Simulation summary

Cu1 Na1 O1 (No. 139) / PBE+D3(BJ) / calculated energy band gap: 1.3 eV
Hf2 K1 O6 Sc1 (No. 25) / HSE06 / calculated energy band gap: 5.3 eV